Simulation summary

Task: estimate the HSE06 ΔSCF on r²SCAN+rVV10 geometries result for a surface Ga atom (bonded to 4 O, and to O of the adsorbate; 1.6 Å below the adsorbate-free surface's top heavy atom) beside reacted H2O (split into OH (on Ga and In) and H (on O)) on bare amorphous InGaZnO4 (coverage 0.86 per nm²) (remark: its lab check passed, but had no case like this; one small patch, and a learned potential made the glass; its calibration, in a metal, may not carry over; other products may be lower).
Answer: Ga 2p3/2 core ionization energy (relative to the vacuum level of the surface with no adsorbate, calibrated using one experimental peak) 1124.23 eV